First-principles data

Compound & Space group & Case & Method & Result \\
\hline
SiGe$_{7}$ & P-4m2, tetragonal & at a pressure of 2 GPa & GFN1-xTB (tight binding) & atomic volume 23 Å3/atom \\
zirconium titanium zinc silicide ZrTiZn$_{2}$Si$_{4}$ & P4mm, tetragonal & - & BLYP & formation enthalpy -0.2 eV/atom \\